DFT results

Calculations on orthorhombic LaMgAlTe4 (space group I222) with DFT-r2SCAN yield a magnetic moment per atom of 0.0 Bohr magnetons per atom.

With r²SCAN+rVV10, we obtain for orthorhombic Cs2Cu2ZrSe4 (space group C222) a magnetic moment per atom of 0.0 Bohr magnetons per atom.

Calculations on tetragonal ordered MnSe0.5S0.5 (space group P4/nmm) with DFT-r2SCAN yield a magnetic moment per atom of 0.0 Bohr magnetons per atom.

With r²SCAN+U, we obtain for FeF2 (space group C2/m) (remark: the magnetic order is undecided) a magnetic moment per atom of 0.0 Bohr magnetons per atom. In experiments on FeF2 (amorphous), the saturation moment per atom is 1.3 μB (film, approximate; saturated at high field, below 21 K, magnetization).

Calculations on orthorhombic TcMnAs (space group Ama2) with DFT-r2SCAN yield a magnetic moment per atom of 1.3 Bohr magnetons per atom.

With DFT-r2SCAN, we obtain for tetragonal potassium hydroxide (KOH) (space group P4/nmm) a magnetic moment per atom of 0.0 Bohr magnetons per atom.

With DFT-PBE, we obtain for tetragonal LiPt2Al4 (space group P4/mmm) a magnetic moment per atom of 0.0 Bohr magnetons per atom.

Calculations on rhombohedral Ca2MnTiN4 (space group R-3m) with DFT-r2SCAN (remark: the magnetic order is undecided) yield a magnetic moment per atom of 0.4 Bohr magnetons per atom.

With r²SCAN+rVV10, we obtain for tetragonal CsMn2Zn2As3 (space group P4mm) a magnetic moment per atom of 0.0 Bohr magnetons per atom.

Calculations on RaInGeH (space group P3m1) with DFT-r2SCAN yield a magnetic moment per atom of 0.0 Bohr magnetons per atom.

Calculations on monoclinic WAl4 (space group Cm) with DFT-r2SCAN yield a magnetic moment per atom of 0.0 Bohr magnetons per atom.

With DFT-PBE, we obtain for rhombohedral Cs6RbS3 (space group R-3) a magnetic moment per atom of 0.0 Bohr magnetons per atom.

With r²SCAN+U+rVV10, we obtain for trigonal manganese(II) bromide (MnBr2) (space group P-3m1) a magnetic moment per atom of 0.8 Bohr magnetons per atom.

Calculations on tetragonal Na2MgGe5 (space group I-42d) with DFT-r2SCAN yield a magnetic moment per atom of 0.0 Bohr magnetons per atom.

Calculations on tetragonal Ca5Sn3 (space group I4/mcm) with DFT-PBE yield a magnetic moment per atom of 0.0 Bohr magnetons per atom.

Calculations on hexagonal Y3Ni11B4 (space group P6/mmm) with DFT-r2SCAN yield a magnetic moment per atom of 0.0 Bohr magnetons per atom.

With r²SCAN+D4, we obtain for tellurantimony (antimony telluride) a magnetic moment per atom of 0.0 Bohr magnetons per atom.

With r²SCAN+D3, we obtain for orthorhombic RbCH4(HF2) (space group Cmc2_1) a magnetic moment per atom of 0.0 Bohr magnetons per atom.

Calculations on triclinic Co2O2(SO4)·3H2O (space group P1) with r²SCAN+rVV10 yield a magnetic moment per atom of 0.0 Bohr magnetons per atom.

With DFT-PBE, we obtain for RbAu4In6 (space group P-6m2) a magnetic moment per atom of 0.0 Bohr magnetons per atom.

With r²SCAN+U, we obtain for tetragonal Li3UO4 (space group I4/mmm) a magnetic moment per atom of 0.0 Bohr magnetons per atom.

Calculations on tetragonal K2MgSiS4 (space group I-42m) with r²SCAN+rVV10 yield a magnetic moment per atom of 0.0 Bohr magnetons per atom.

Calculations on hexagonal CsFeO3 (space group P6_3/mmc) with r²SCAN+U yield a magnetic moment per atom of 0.0 Bohr magnetons per atom.

Calculations on CrFeB8 (space group P21) with DFT-PBE yield a magnetic moment per atom of 0.0 Bohr magnetons per atom.